Relaxed structures from a DFT study of interstitial Li at the threading edge (a-type) dislocation in AlN (P63mc)

They can include metastable forms and reference structures, such as a clean host or a free molecule. Learned potentials proposed many of the starting structures, and made any amorphous part.

The defect in the dipole's cell (Al340LiN340, net moment 1 μB), relaxed in r2SCAN:
681
Lattice="26.4386 0 -0.0002 1.6211 26.9622 -0.0001 0 0 9.9566" pbc="T T T"
Al 21.102 19.142 0.037
Al 26.372 19.255 0.006
Li 21.907 22.216 1.224
N 9.003 9.066 1.822
N 23.66 18.875 1.831
N 19.973 22.038 1.753
N 22.142 0.124 1.895
N 18.877 0.191 1.894
N 25.448 0.232 1.897
N 2.338 0.409 1.897
N 15.54 0.413 1.895
N 5.658 0.591 1.898
N 12.227 0.602 1.896
N 8.946 0.681 1.898
N 20.541 2.819 1.891
N 23.769 2.812 1.894
N 0.603 2.913 1.896
N 17.294 2.918 1.895
N 3.92 3.087 1.898
N 13.982 3.114 1.897
N 7.279 3.303 1.9
N 10.629 3.325 1.901
N 18.992 5.53 1.892
N 22.168 5.474 1.891
N 25.352 5.502 1.893
N 2.138 5.622 1.898
N 15.785 5.665 1.898
N 5.43 5.839 1.905
N 12.494 5.897 1.906
N 8.985 6.255 1.932
N 20.661 8.194 1.884
N 23.723 8.169 1.885
N 26.78 8.247 1.885
N 17.624 8.312 1.885
N 3.348 8.431 1.882
N 14.646 8.508 1.881
N 6.234 8.72 1.86
N 11.782 8.791 1.856
N 22.209 10.876 1.878
N 25.198 10.906 1.879
N 19.233 10.982 1.879
N 1.71 11.081 1.88
N 16.305 11.194 1.88
N 4.614 11.341 1.875
N 13.401 11.417 1.872
N 7.504 11.611 1.86
N 10.499 11.637 1.858
N 20.749 13.623 1.871
N 23.706 13.555 1.871
N 26.63 13.725 1.877
N 17.856 13.89 1.881
N 3.089 13.992 1.881
N 14.934 14.085 1.876
N 6.01 14.221 1.874
N 9.003 14.312 1.87
N 12.001 14.262 1.871
N 22.249 16.178 1.85
N 25.139 16.334 1.871
N 1.567 16.647 1.884
N 19.412 16.585 1.879
N 16.47 16.765 1.877
N 4.501 16.861 1.88
N 13.514 16.917 1.875
N 7.492 16.977 1.877
N 10.511 16.994 1.876
N 21.1 19.245 1.912
N 26.4 19.286 1.887
N 18.098 19.427 1.871
N 2.902 19.494 1.883
N 5.923 19.623 1.883
N 15.095 19.569 1.875
N 8.985 19.68 1.882
N 12.051 19.66 1.88
N 24 21.763 1.871
N 27.392 22.027 1.892
N 4.179 22.203 1.891
N 16.837 22.169 1.875
N 7.366 22.31 1.889
N 10.53 22.341 1.887
N 13.682 22.292 1.885
N 22.098 24.343 1.872
N 25.488 24.493 1.903
N 2.394 24.703 1.896
N 18.684 24.697 1.896
N 5.687 24.875 1.895
N 15.403 24.867 1.889
N 8.937 24.976 1.893
N 12.164 24.974 1.892
Al 18.4 21.202 2.446
Al 22.149 1.947 2.471
Al 18.904 2.011 2.471
Al 25.424 2.035 2.474
Al 2.295 2.201 2.476
Al 15.598 2.207 2.475
Al 5.63 2.391 2.477
Al 12.271 2.406 2.475
Al 8.956 2.493 2.476
Al 20.568 4.622 2.475
Al 23.763 4.615 2.476
Al 0.549 4.708 2.478
Al 17.361 4.721 2.476
Al 3.821 4.873 2.482
Al 14.096 4.905 2.479
Al 7.17 5.087 2.505
Al 10.73 5.122 2.496
Al 19.104 7.329 2.481
Al 22.184 7.272 2.48
Al 25.275 7.299 2.482
Al 1.911 7.413 2.485
Al 16.059 7.462 2.483
Al 4.92 7.605 2.487
Al 13.08 7.661 2.485
Al 7.765 7.915 2.49
Al 10.276 7.965 2.497
Al 20.692 9.986 2.481
Al 23.711 9.959 2.482
Al 26.723 10.038 2.483
Al 17.706 10.112 2.481
Al 3.246 10.227 2.482
Al 14.773 10.312 2.478
Al 6.15 10.5 2.476
Al 11.877 10.562 2.475
Al 9.009 10.765 2.474
Al 22.209 12.653 2.481
Al 25.208 12.682 2.483
Al 19.235 12.77 2.481
Al 1.713 12.871 2.482
Al 16.332 13 2.477
Al 4.618 13.13 2.479
Al 13.416 13.205 2.476
Al 7.529 13.362 2.479
Al 10.492 13.386 2.478
Al 23.726 15.307 2.485
Al 20.728 15.39 2.483
Al 26.652 15.502 2.484
Al 17.879 15.701 2.478
Al 3.098 15.784 2.482
Al 14.949 15.879 2.476
Al 6.027 15.994 2.481
Al 11.995 16.035 2.477
Al 9.007 16.081 2.479
Al 22.246 17.882 2.479
Al 25.123 18.086 2.493
Al 1.502 18.439 2.486
Al 19.525 18.413 2.492
Al 4.45 18.644 2.481
Al 16.555 18.56 2.474
Al 13.55 18.702 2.474
Al 7.469 18.757 2.478
Al 10.514 18.774 2.476
Al 25.887 21.016 2.474
Al 2.634 21.262 2.473
Al 5.806 21.403 2.474
Al 12.094 21.445 2.472
Al 15.226 21.353 2.469
Al 8.957 21.463 2.474
Al 23.874 23.581 2.492
Al 20.256 23.721 2.485
Al 27.228 23.806 2.475
Al 16.989 23.949 2.467
Al 4.085 23.985 2.474
Al 7.335 24.098 2.473
Al 10.549 24.131 2.472
Al 13.756 24.08 2.47
Al 22.118 26.226 2.459
Al 25.442 26.31 2.471
Al 2.336 26.493 2.474
Al 18.774 26.475 2.478
Al 5.655 26.667 2.474
Al 15.463 26.66 2.471
Al 8.938 26.774 2.473
Al 12.191 26.773 2.472
Al 22.85 20.342 2.57
N 7.731 7.833 4.345
N 10.304 7.862 4.345
N 9.012 10.734 4.331
N 22.202 17.9 4.339
N 18.31 21.207 4.347
N 18.9 2.027 4.382
N 22.151 1.965 4.382
N 25.426 2.06 4.384
N 2.297 2.231 4.386
N 15.6 2.225 4.385
N 5.636 2.419 4.391
N 12.27 2.43 4.39
N 8.957 2.516 4.391
N 20.569 4.631 4.379
N 23.764 4.628 4.38
N 0.547 4.726 4.382
N 17.365 4.732 4.381
N 3.819 4.896 4.387
N 14.103 4.921 4.386
N 7.193 5.126 4.394
N 10.724 5.147 4.394
N 19.11 7.324 4.373
N 22.185 7.271 4.373
N 25.272 7.299 4.373
N 1.899 7.408 4.372
N 16.074 7.448 4.371
N 4.891 7.583 4.365
N 13.114 7.631 4.364
N 20.689 9.975 4.369
N 23.713 9.951 4.37
N 26.729 10.027 4.37
N 17.7 10.092 4.369
N 3.253 10.208 4.369
N 14.769 10.288 4.368
N 6.155 10.473 4.358
N 11.874 10.53 4.355
N 22.207 12.64 4.365
N 19.22 12.746 4.366
N 25.216 12.671 4.366
N 1.728 12.853 4.369
N 16.317 12.972 4.368
N 4.634 13.109 4.367
N 13.402 13.181 4.363
N 7.538 13.342 4.355
N 10.486 13.366 4.353
N 23.723 15.302 4.358
N 20.711 15.365 4.359
N 26.661 15.489 4.368
N 17.861 15.666 4.369
N 3.109 15.765 4.371
N 14.934 15.857 4.366
N 6.035 15.98 4.366
N 11.986 16.02 4.363
N 9.007 16.069 4.363
N 25.102 18.084 4.361
N 19.481 18.35 4.372
N 1.492 18.423 4.373
N 16.537 18.542 4.366
N 4.447 18.635 4.373
N 13.541 18.693 4.368
N 7.467 18.752 4.371
N 10.51 18.77 4.369
N 22.875 20.509 4.41
N 25.886 21.046 4.393
N 2.628 21.272 4.387
N 5.802 21.412 4.381
N 15.21 21.358 4.373
N 8.954 21.471 4.377
N 12.089 21.451 4.375
N 23.852 23.592 4.407
N 20.336 23.697 4.389
N 27.221 23.835 4.391
N 4.083 24.009 4.386
N 16.999 23.975 4.38
N 7.335 24.117 4.383
N 10.549 24.147 4.381
N 13.758 24.099 4.381
N 22.119 26.246 4.379
N 25.442 26.336 4.386
N 2.337 26.525 4.386
N 18.786 26.48 4.386
N 5.657 26.695 4.387
N 15.464 26.685 4.384
N 8.941 26.797 4.386
N 12.191 26.795 4.385
Al 5.422 5.849 4.943
Al 12.512 5.903 4.938
Al 8.995 6.314 4.863
Al 9.007 9.008 4.944
Al 18.869 0.219 4.953
Al 22.148 0.156 4.952
Al 25.455 0.265 4.962
Al 2.342 0.442 4.964
Al 15.541 0.429 4.961
Al 5.662 0.616 4.962
Al 12.227 0.622 4.96
Al 8.947 0.7 4.96
Al 20.54 2.838 4.959
Al 23.773 2.836 4.96
Al 0.606 2.942 4.962
Al 17.292 2.941 4.958
Al 3.921 3.116 4.961
Al 13.984 3.135 4.958
Al 7.282 3.333 4.955
Al 10.63 3.348 4.953
Al 18.996 5.54 4.96
Al 22.169 5.486 4.962
Al 25.35 5.517 4.962
Al 2.13 5.637 4.959
Al 15.796 5.675 4.955
Al 20.661 8.192 4.967
Al 23.722 8.17 4.967
Al 26.778 8.245 4.968
Al 17.627 8.304 4.966
Al 3.343 8.419 4.968
Al 14.653 8.491 4.965
Al 6.238 8.689 4.958
Al 11.778 8.751 4.957
Al 22.206 10.869 4.971
Al 25.203 10.899 4.972
Al 19.224 10.968 4.969
Al 1.721 11.066 4.97
Al 16.296 11.172 4.965
Al 4.628 11.319 4.966
Al 13.391 11.393 4.964
Al 7.519 11.582 4.963
Al 10.492 11.608 4.963
Al 20.737 13.611 4.972
Al 23.705 13.551 4.974
Al 26.641 13.712 4.973
Al 17.841 13.865 4.965
Al 3.106 13.969 4.969
Al 14.922 14.063 4.965
Al 6.027 14.2 4.968
Al 11.99 14.242 4.965
Al 9.006 14.296 4.965
Al 22.228 16.198 4.968
Al 25.134 16.327 4.979
Al 1.574 16.624 4.973
Al 19.397 16.557 4.968
Al 16.463 16.744 4.964
Al 4.509 16.843 4.972
Al 13.507 16.901 4.966
Al 7.496 16.966 4.969
Al 10.509 16.983 4.967
Al 23.586 18.884 5.005
Al 21.048 19.285 4.966
Al 26.37 19.264 4.978
Al 18.098 19.412 4.957
Al 2.889 19.48 4.977
Al 5.919 19.618 4.972
Al 15.093 19.559 4.965
Al 8.983 19.677 4.968
Al 12.049 19.655 4.966
Al 24.121 21.76 4.991
Al 27.404 22.043 4.973
Al 4.18 22.215 4.97
Al 16.823 22.177 4.958
Al 7.366 22.32 4.967
Al 10.53 22.349 4.965
Al 13.68 22.298 4.963
Al 22.101 24.408 4.963
Al 25.495 24.532 4.97
Al 2.398 24.734 4.968
Al 18.705 24.676 4.971
Al 5.69 24.898 4.966
Al 15.407 24.885 4.963
Al 8.94 24.993 4.964
Al 12.165 24.989 4.963
Al 19.951 21.907 5.053
N 6.234 8.721 6.838
N 11.782 8.791 6.834
N 9.003 9.066 6.801
N 13.401 11.417 6.85
N 7.504 11.611 6.838
N 10.499 11.637 6.836
N 23.705 13.56 6.848
N 9.003 14.311 6.848
N 12 14.261 6.849
N 22.249 16.193 6.826
N 18.084 19.423 6.844
N 22.148 0.141 6.87
N 18.877 0.207 6.871
N 25.448 0.235 6.876
N 2.338 0.409 6.875
N 15.54 0.415 6.872
N 5.658 0.591 6.876
N 12.228 0.602 6.875
N 8.946 0.681 6.877
N 20.542 2.824 6.87
N 23.772 2.817 6.871
N 0.604 2.915 6.874
N 17.293 2.923 6.873
N 3.92 3.087 6.876
N 13.982 3.115 6.875
N 7.279 3.304 6.878
N 10.629 3.326 6.879
N 18.992 5.532 6.87
N 22.169 5.476 6.869
N 25.353 5.504 6.871
N 2.138 5.623 6.876
N 15.784 5.667 6.876
N 5.43 5.839 6.883
N 12.494 5.897 6.884
N 8.985 6.255 6.91
N 20.661 8.195 6.863
N 23.723 8.171 6.863
N 26.78 8.248 6.863
N 17.624 8.313 6.863
N 3.348 8.431 6.861
N 14.645 8.509 6.859
N 22.209 10.878 6.856
N 25.198 10.908 6.857
N 19.233 10.983 6.857
N 1.71 11.083 6.859
N 16.305 11.193 6.859
N 4.614 11.341 6.854
N 20.75 13.628 6.85
N 26.628 13.73 6.857
N 17.856 13.89 6.86
N 3.089 13.992 6.859
N 14.933 14.084 6.854
N 6.01 14.221 6.852
N 25.134 16.348 6.851
N 1.567 16.648 6.862
N 19.409 16.587 6.869
N 16.466 16.762 6.854
N 4.5 16.86 6.859
N 13.512 16.916 6.854
N 7.492 16.977 6.856
N 10.51 16.994 6.854
N 23.642 18.934 6.86
N 21.091 19.248 6.88
N 26.401 19.289 6.859
N 2.902 19.494 6.862
N 5.922 19.623 6.861
N 15.089 19.568 6.856
N 8.984 19.68 6.86
N 12.048 19.66 6.858
N 24.076 21.761 6.913
N 19.936 22.016 6.885
N 27.394 22.026 6.879
N 4.179 22.202 6.871
N 16.814 22.171 6.856
N 7.365 22.311 6.868
N 10.527 22.342 6.865
N 13.675 22.293 6.862
N 22.11 24.41 6.887
N 25.485 24.501 6.885
N 2.393 24.704 6.877
N 18.696 24.698 6.872
N 5.686 24.875 6.873
N 15.406 24.868 6.872
N 8.937 24.976 6.872
N 12.164 24.975 6.871
Al 18.902 2.02 7.447
Al 22.153 1.957 7.447
Al 15.597 2.208 7.45
Al 22.246 17.906 7.446
Al 19.528 18.427 7.444
Al 16.551 18.557 7.445
Al 22.67 20.448 7.431
Al 25.863 21.017 7.44
Al 18.364 21.202 7.405
Al 12.09 21.446 7.449
Al 15.215 21.354 7.439
Al 23.836 23.574 7.438
Al 20.313 23.709 7.407
Al 17.005 23.949 7.432
Al 13.758 24.081 7.446
Al 22.122 26.259 7.428
Al 25.439 26.314 7.447
Al 18.779 26.476 7.437
Al 15.466 26.661 7.447
Al 12.191 26.773 7.45
Al 25.425 2.037 7.452
Al 2.295 2.201 7.455
Al 5.63 2.391 7.455
Al 12.272 2.407 7.452
Al 8.956 2.494 7.454
Al 20.568 4.626 7.453
Al 23.765 4.619 7.454
Al 0.55 4.709 7.457
Al 17.36 4.724 7.454
Al 3.822 4.873 7.46
Al 14.095 4.906 7.457
Al 7.17 5.087 7.483
Al 10.73 5.122 7.474
Al 19.104 7.331 7.459
Al 22.185 7.273 7.458
Al 25.276 7.3 7.46
Al 1.911 7.413 7.463
Al 16.058 7.463 7.461
Al 4.919 7.605 7.465
Al 13.08 7.661 7.463
Al 7.765 7.915 7.468
Al 10.276 7.965 7.475
Al 20.692 9.988 7.459
Al 23.711 9.96 7.46
Al 26.723 10.04 7.461
Al 17.706 10.113 7.459
Al 3.245 10.228 7.46
Al 14.773 10.313 7.456
Al 6.149 10.5 7.454
Al 11.876 10.562 7.454
Al 9.009 10.765 7.452
Al 22.21 12.656 7.458
Al 25.207 12.685 7.46
Al 19.236 12.772 7.458
Al 1.712 12.874 7.46
Al 16.332 13 7.455
Al 4.618 13.13 7.457
Al 13.415 13.204 7.454
Al 7.528 13.362 7.458
Al 10.492 13.386 7.457
Al 23.723 15.315 7.459
Al 20.732 15.398 7.457
Al 26.647 15.51 7.462
Al 17.878 15.701 7.454
Al 3.097 15.785 7.46
Al 14.947 15.878 7.453
Al 6.026 15.994 7.459
Al 11.994 16.035 7.455
Al 9.006 16.08 7.457
Al 25.11 18.109 7.464
Al 1.497 18.441 7.461
Al 4.449 18.644 7.459
Al 13.547 18.7 7.451
Al 7.468 18.757 7.456
Al 10.513 18.774 7.454
Al 2.63 21.262 7.451
Al 5.805 21.403 7.452
Al 8.956 21.464 7.452
Al 27.219 23.806 7.45
Al 4.083 23.985 7.452
Al 7.334 24.098 7.452
Al 10.549 24.132 7.45
Al 2.334 26.494 7.452
Al 5.654 26.667 7.452
Al 8.938 26.774 7.451
N 1.9 7.407 9.35
N 16.074 7.45 9.349
N 4.891 7.583 9.343
N 13.114 7.633 9.342
N 7.731 7.833 9.323
N 10.304 7.862 9.324
N 20.689 9.975 9.347
N 23.714 9.951 9.348
N 26.73 10.027 9.348
N 17.7 10.093 9.347
N 3.253 10.209 9.347
N 14.77 10.289 9.346
N 6.155 10.473 9.336
N 11.874 10.53 9.333
N 9.012 10.734 9.309
N 22.208 12.64 9.343
N 19.22 12.747 9.344
N 25.22 12.668 9.344
N 1.729 12.854 9.347
N 16.319 12.975 9.347
N 4.634 13.109 9.345
N 13.402 13.181 9.341
N 7.538 13.342 9.333
N 10.486 13.366 9.332
N 23.733 15.29 9.333
N 20.715 15.365 9.336
N 26.66 15.493 9.345
N 17.865 15.674 9.347
N 3.11 15.765 9.349
N 14.935 15.857 9.344
N 6.035 15.98 9.344
N 11.986 16.02 9.341
N 9.007 16.069 9.341
N 22.236 17.861 9.312
N 25.104 18.093 9.331
N 16.543 18.539 9.344
N 13.542 18.691 9.346
N 7.467 18.752 9.349
N 10.51 18.769 9.348
N 18.292 21.184 9.32
N 15.204 21.354 9.348
N 20.33 23.796 9.336
N 18.899 2.044 9.36
N 22.156 1.977 9.361
N 25.427 2.061 9.362
N 2.297 2.23 9.364
N 15.595 2.238 9.361
N 5.635 2.419 9.369
N 12.269 2.432 9.368
N 8.957 2.516 9.369
N 20.57 4.637 9.358
N 23.766 4.632 9.358
N 0.548 4.726 9.36
N 17.364 4.738 9.36
N 3.819 4.896 9.365
N 14.101 4.926 9.364
N 7.193 5.125 9.372
N 10.723 5.148 9.373
N 19.11 7.326 9.351
N 22.186 7.273 9.352
N 25.273 7.3 9.352
N 1.491 18.423 9.352
N 19.51 18.391 9.35
N 4.446 18.635 9.352
N 22.659 20.556 9.387
N 25.851 21.028 9.375
N 2.618 21.27 9.366
N 5.799 21.411 9.36
N 8.953 21.47 9.356
N 12.088 21.45 9.353
N 23.826 23.598 9.373
N 27.211 23.83 9.368
N 4.08 24.008 9.364
N 17.01 23.974 9.359
N 7.334 24.117 9.361
N 10.549 24.147 9.359
N 13.759 24.098 9.358
N 22.123 26.301 9.356
N 25.438 26.339 9.366
N 2.335 26.524 9.365
N 18.778 26.522 9.356
N 5.657 26.695 9.365
N 15.464 26.689 9.362
N 8.94 26.796 9.364
N 12.191 26.795 9.363
Al 8.995 6.314 9.841
Al 18.866 0.245 9.933
Al 22.155 0.176 9.935
Al 25.454 0.266 9.939
Al 2.342 0.441 9.942
Al 15.532 0.449 9.939
Al 5.662 0.616 9.941
Al 12.226 0.624 9.938
Al 8.947 0.7 9.939
Al 20.542 2.845 9.937
Al 23.776 2.842 9.939
Al 0.606 2.942 9.94
Al 17.289 2.949 9.936
Al 3.921 3.115 9.939
Al 13.981 3.141 9.937
Al 7.281 3.333 9.933
Al 10.629 3.349 9.932
Al 18.996 5.542 9.938
Al 22.17 5.488 9.94
Al 25.352 5.518 9.94
Al 2.131 5.637 9.937
Al 15.794 5.678 9.934
Al 5.421 5.849 9.921
Al 12.51 5.906 9.916
Al 20.661 8.193 9.945
Al 23.723 8.171 9.946
Al 26.779 8.245 9.946
Al 17.627 8.305 9.944
Al 3.343 8.419 9.946
Al 14.653 8.492 9.943
Al 6.238 8.689 9.937
Al 11.778 8.752 9.935
Al 9.007 9.008 9.922
Al 22.207 10.868 9.949
Al 19.224 10.968 9.947
Al 1.721 11.067 9.948
Al 16.296 11.174 9.944
Al 4.628 11.319 9.945
Al 13.391 11.393 9.943
Al 7.519 11.582 9.942
Al 10.492 11.608 9.941
Al 20.737 13.608 9.95
Al 17.843 13.868 9.943
Al 3.107 13.969 9.948
Al 14.921 14.062 9.944
Al 6.027 14.2 9.946
Al 11.99 14.242 9.944
Al 9.006 14.296 9.943
Al 19.402 16.557 9.941
Al 16.461 16.742 9.945
Al 4.51 16.843 9.95
Al 13.506 16.9 9.945
Al 7.496 16.966 9.947
Al 10.509 16.983 9.945
Al 23.588 18.905 9.934
Al 5.918 19.618 9.95
Al 15.092 19.555 9.943
Al 8.983 19.677 9.947
Al 12.049 19.655 9.945
Al 24.108 21.75 9.88
Al 27.39 22.039 9.944
Al 4.175 22.214 9.947
Al 16.79 22.178 9.941
Al 19.702 22.162 9.931
Al 7.364 22.32 9.945
Al 10.529 22.348 9.944
Al 13.675 22.298 9.943
Al 22.11 24.494 9.886
Al 25.486 24.531 9.938
Al 2.394 24.732 9.944
Al 18.679 24.755 9.943
Al 5.688 24.897 9.944
Al 15.403 24.889 9.939
Al 8.939 24.993 9.942
Al 12.165 24.99 9.94
Al 25.204 10.897 9.95
Al 23.709 13.543 9.953
Al 26.641 13.713 9.95
Al 22.242 16.169 9.951
Al 25.132 16.331 9.954
Al 1.576 16.623 9.951
Al 18.091 19.399 9.951
Al 2.888 19.479 9.954
